DFT results

According to PET-OMAD-S (machine-learned potential), Ta₃Ir₂PdGaIn₂ (Amm2, orthorhombic) has an E_f of -0.36 eV/atom.